{"compound": "Cs2BiS2", "space_group": "Pc", "method": "r2SCAN+rVV10", "ΔHf [eV per atom]": -1.01}